Calculations on monoclinic Zn2Si2SbAs3 (space group C2, no. 5) with GGA-PBEsol yield a mean atomic volume of 23 Å³/atom.
Calculations on orthorhombic CoPt2 (space group Immm, no. 71) with HSE06 hybrid DFT (remark: doubtful: the run may have ended in a false, metastable or unconverged electronic or spin state) yield a mean atomic volume of 15 Å³/atom.
Calculations on orthorhombic Cd4SnS5 (space group Imm2, no. 44) with GGA-PBEsol yield a mean atomic volume of 26 Å³/atom.
With r2SCAN meta-GGA, we obtain for Co3NiV2Si6 (space group Fmm2) a mean atomic volume of 13 Å³/atom.